DFT results

We ran HSE06 on the Ru2CaBa3O9(10-10) surface in P6_3/mmc, no. 194 (terminated by half a layer of Ba2Ca2, with O beneath, from the bulk band edges) and found that its conduction band minimum below the vacuum level is 1.26 eV.